First-principles data

[r2SCAN+rVV10] hydroxylated α-Al2O3(0001) with 15.3 bridging OH per nm², reaction O-H* + O-Ti(OH)3* → (O)2Ti(OH)2* + H2O (condensation; following O-H* + TiCl4 → O-TiCl3* + HCl and then O-TiCl3* + H2O → O-TiCl2(OH)* + HCl and then O-TiCl2(OH)* + H2O → O-TiCl(OH)2* + HCl and then O-TiCl(OH)2* + H2O → O-Ti(OH)3* + HCl; the grafted Ti is bonded to one O and two OH of the surface), periodic cell with a 1.37 nm² cross section: ΔE_ZPE for the activation barrier = -0.10 eV, ZPE correction to the reaction energy, to the separated products = -0.10 eV
[binary-encounter-Bethe (BEB) theory on G0W0 levels//ωB97X-D3(BJ)] gaseous XeF4, name: xenon tetrafluoride (remark: not checked against measurements): electron energy at the peak of the ionisation cross section = 107 eV
[LAK on r2SCAN geometries] gallium zinc oxide (amorphous, 1 Ga per 1 Zn), Ga atom (bonded to 4 O; 3.11 Å from the defect) at an O vacancy (charge 0; the missing O was bonded to 2 Ga and 1 Zn; nearest metals Ga at 1.2 Å, Ga at 1.7 Å, Zn at 2.7 Å, Ga at 3.1 Å and Zn at 3.3 Å) (remark: such values missed their lab check; a learned potential made the glass): gallium-71 quadrupolar coupling C_Q = 32.1 MHz
[r2SCAN meta-GGA] beta-silicon nitride, complex of C substituting for Si and Ge substituting for Si, μ_tot(q = -2) = 0 μB, μ_tot(q = -3) = 1 μB, q = -2 in a metastable atomic configuration (remark: one charge is never the lowest (negative U); from an extrapolated curve; such values missed their lab check): structural relaxation energy of the q = -3 state from the atomic positions of the q = -2 state = 2.72 eV
[r2SCAN on r2SCAN+rVV10 geometries] bare Si0.5Ge0.5(100), with buckled dimers (p(2×2)), surface Ge atom (bonded to 2 Si and Ge, and to Hf of the adsorbate; 0.2 Å below the adsorbate-free surface's top heavy atom) beside intact adsorbed Hf(NMe2)4, coverage 0.82 per nm² (remark: one random arrangement of the alloy; a bond of the surface opens): ground-state QTAIM charge of Ge = -0.37 e, final-state Bader charge of Ge, including the core-hole charge = -0.76 e
[rev-vdW-DF2] dissociation of adsorbed O2 into 2 adsorbed O atoms on Rh(211) at an O precoverage of 7.5 nm⁻², simulation cell of 1.07 nm² in the surface plane (remark: this method missed its lab check on clean surfaces' barriers; the layer rearranges into a higher form than its reference, and a lower one may exist; no saddle, as the path falls straight to the products): ΔE from the separately adsorbed products to the top of the proposed path = 1.39 eV
[HSE06 ΔSCF on r2SCAN+rVV10 geometries] (0001) face of AlN with three quarters of its outermost aluminum atoms bound to OH and the remainder to H2O, N atom (in C8H26HfN4; bonded to H, 2 C and Hf; donating an H bond to O; one of 2 alike) of reacted Hf(NMe2)4 (turned into C8H26HfN4 (with H2 from the slab, on O)), 1.00 nm⁻² coverage (remark: not checked against measurements; the slab has an unscreened polarization field; the surface is metastable, as it has a lower form; other products may be lower): N 1s XPS peak shift in binding energy, with N bonded to 2 C and one Hf in vapor-phase Hf(NMe2)4 set to zero = 2.33 eV
[PBEsol on HSE06 geometries] wurtzite ZnO (space group P63mc), Ag on Zn's site next to a vacancy of Zn, charge +1, spin 1, about C1 symmetry, nucleus: Zn with 4 O at 1.94 to 2.02 Å, 3.97 Å from the atom with the most spin (remark: the ground state is unsure): ⁶⁷Zn quadrupolar coupling constant C_Q = 12.6 MHz, Voronoi atomic spin population ρ = 0.017 electrons
[RPBE//rev-vdW-DF2] SiBr3CH3/Mo5Si3(110) (Si-terminated) (remark: the same calculation in rev-vdW-DF2 missed its lab check; an adsorbed state has a lower form, perhaps behind a barrier): E_ads (negative if bound) = 0.28 eV, formation energy relative to CH4(g), SiH4(g), HBr(g) and H2(g) = -1.58 eV
[HSE06 on r2SCAN geometries] a-In–Ga–Zn–O with cation ratio In:Ga:Zn = 4:2:3, O atom (bonded to 4 In; 3.74 Å from the defect) at an O vacancy with one H 3.4 Å away (charge -1; as H on metal; the missing O was bonded to 1 In, 1 Ga and 2 Zn; the metals nearest to the vacant site are In at 1.4 Å, In at 2.1 Å, In at 2.1 Å, Zn at 3.0 Å and Ga at 3.4 Å) (remark: such values missed their lab check; a learned potential made the glass; metals trap two of the electrons, and in HSE06 such forms are almost never as stable as charge +1): ¹⁷O quadrupole coupling constant (C_Q) = -1.85 MHz
[r2SCAN meta-GGA] a-In–Ga–Zn–O with cation ratio In:Ga:Zn = 3:1:1, In atom (bonded to 5 O and 1 H; to 5 O without the defect; 1.95 Å from the defect) at interstitial H (charge -1; as H on metal; nearest metals Zn at 1.9 Å, In at 1.9 Å, In at 2.1 Å, In at 3.1 Å and In at 3.2 Å) (remark: not checked against measurements; a learned potential made the glass; usually not the lowest form at this charge; includes a lasting rearrangement of the glass; without the cell's charged background, about 0.2 eV higher per unit of positive charge; with the core hole its sign may differ): initial-state In 1s core-level shift (CLS) from the mean In binding energy in the defect-free film = 0.09 eV, In 1s binding energy shift without final-state effects, relative to the same atom in the absence of the defect = -0.15 eV
[HSE06 on r2SCAN geometries] a-In–Ga–Zn–O with cation ratio In:Ga:Zn = 1:3:6, O atom (neighbours Ga at 1.87 Å (which has 5 O), Zn at 1.87 Å (4 O), Zn at 2.00 Å (5 O); 3.89 Å from the defect) at an O vacancy holding one H (charge -1; as H on metal; the missing O was bonded to 1 In, 1 Ga and 2 Zn; nearest metals Zn at 1.5 Å, Ga at 1.7 Å, Zn at 2.0 Å, In at 2.6 Å and Ga at 3.5 Å) (remark: such values missed their lab check; a learned potential made the glass; metals trap two of the electrons, and in HSE06 such forms are almost never as stable as charge +1): ¹⁷O quadrupole coupling constant (C_Q) = 5.94 MHz, EFG tensor asymmetry = 0.47
[optB88-vdW//rev-vdW-DF2] bond scission of adsorbed CHCHCHCHCH that gives CHCHCH* and C2H2* on the Al-terminated (100) surface of NiAl (remark: not checked against measurements): Δ_rE for separately adsorbed species = -0.82 eV
[r2SCAN on HSE06 geometries] cubic Y2O3 (space group Ia-3), Al on Y's site next to Si on Y's site, charge 0, spin 1/2, on the Y site with 6 O at a mean 2.28 Å and the Y site with 6 O at a mean 2.28 Å, about C1 symmetry, nucleus: Al with 5 O at 1.84 to 2.08 Å, part of the defect, 5.55 Å from the atom with the most spin (remark: this charge is never the stable one): Voronoi atomic spin population ρ = 0.001 electrons
[r2SCAN+rVV10] adsorbed palladium cluster of 3 atoms on single-layer MoTe2, best structure from the search, no reaction with the substrate (remark: this method missed its lab check; a much lower form may have been missed; rests on an intact structure that is metastable against reacting with the surface; this method wrongly makes the bulk metal magnetic): ΔE per atom relative to bulk metal = 1.46 eV
[DLPNO-CCSD(T)/CBS//B3LYP-D4 plus ωB97M-V/SMD solvation] Ge–O bond cleavage in Ge(OH)3-OSiH3 (a cluster model of SiGe oxide) by HF in aqueous solution, 1 M etchant, no further explicit water, associative path (remark: this method missed its lab check; the change with temperature is unreliable): base-10 logarithm of the per-bond Eyring rate in s⁻¹ at 80 °C and an etchant concentration of 1 mol L⁻¹ = -1.4
[binary-encounter-Bethe (BEB) theory on G0W0 levels//ωB97X-D3(BJ)] gaseous CoF2(OH), name: difluoro(hydroxo)cobalt (remark: not checked against measurements): total electron ionization (EI) cross-section maximum = 7.54 Å², electron energy at the peak of the ionisation cross section = 118 eV
[HSE06 hybrid DFT] cubic diamond (carbon), complex of substitutional Al and substitutional Be, charge +1, spin 1, about C3v symmetry, nucleus: C with 3 C at 1.51 to 1.58 Å, 1 Be at 1.66 Å and 1 Al at 2.14 Å, 3.02 Å from the atom with the most spin, mean of 3 alike: ¹³C Fermi contact term a = 4.04 MHz, ¹³C anisotropic hyperfine parameter b (A∥ = a + 2b) = 2.32 MHz, Voronoi atomic spin population ρ = 0.034 electrons, s-projected spin magnetization within the atom's PAW sphere = 0.002 electrons, p contribution to the site's PAW-sphere spin magnetisation = 0.025 electrons
[optB88-vdW//rev-vdW-DF2] reaction Ti(N(CH3)2)3(Cp)* → Ti(N(CH3)2)2(Cp)* + N(CH3)2* on Si-terminated C54-TiSi2(111) precovered with 7.7 CH3 per nm², simulation cell of 1.82 nm² in the surface plane (remark: the same calculation in rev-vdW-DF2 missed its lab check on clean surfaces' barriers; the surface itself rearranges; an adsorbed state may be short-lived; the barrier may be too high, as the path starts above the reactants' lowest state; the layer rearranges into a higher form than its reference, and a lower one may exist): forward activation barrier from the adsorbed reactant = 2.23 eV
[r2SCAN+rVV10 with HSE06 band edges] wurtzite CdS (space group P63mc), Ir on Cd's site (remark: such peaks were too low in GaN): PL band maximum ħω_max for radiative capture of a CBM electron in charge state +1 = 0.77 eV
[HSE06 hybrid DFT] beta-Ga2O3 (space group C2/m), Ca on Ga's site next to Si on Ga's site, in its lowest form at each charge (remark: not checked against measurements): ΔE^f (q = 0, hydrostatic, ΔV/V_0 = -1.5%) = 130 meV, ΔE^f (q = 0, hydrostatic, ΔV/V_0 = +1.5%) = -132 meV, formation energy at -2% (001) biaxial strain relative to the unstrained crystal, q = 0 = 322 meV, formation energy at +2% (001) biaxial strain relative to the unstrained crystal, q = 0 = -347 meV, change in defect formation energy at -1% strain under uniaxial stress along [100], charge state 0 = 49 meV, change in defect formation energy at +1% strain under uniaxial stress along [100], charge state 0 = -50 meV
[r2SCAN meta-GGA] gallium zinc oxide (amorphous, 2 Ga per 1 Zn), O vacancy (charge +2) (remark: not checked against measurements; a learned potential made the glass; without the cell's charged background, about 0.2 eV higher per unit of positive charge; with the core hole its sign may differ; some sites include a lasting rearrangement of the glass): initial-state O 1s ⟨E_B(with defect) − E_B(without defect)⟩ over the same O atoms within 4 Å of the defect (average of 34 sites) = 0.18 eV, initial-state O 1s binding energy shift (averaged over O atoms within 4 Å of the defect, relative to the same atoms in the defect-free structure, minimum of 34 sites) = -0.19 eV, initial-state O 1s core-electron binding energy shift (ΔCEBE) from the same atoms in the defect-free host, averaged over O within 4 Å of the defect, maximum of 34 sites sampled = 0.44 eV
[r2SCAN-D4//ωB97X-D3(BJ)] the reactant complex of the gas-phase protolysis WOF4 + CH3C(O)OH → WO(CH3C(O)O)F3 + HF, singlet (remark: not checked against measurements): enthalpy at 298 K with respect to the infinitely separated reactants = -96.1 kJ/mol
[DFT (PBEsol)] hydroxylated (001)-oriented monoclinic HfO2 surface with 7.6 × 10¹⁴ bridging OH/cm², band of the bend of OH bonded to two Hf (the 3rd highest in wavenumber of 4 such; 3 modes per cell) at the reacting site after the step O-H* + MoO2Cl2 → O-MoO2Cl* + HCl, lateral cell size 1.1 nm² (remark: not checked against measurements; the product may have lower forms; rough, from few k-points): IR intensity per cell summed over both in-plane directions = 950 km/mol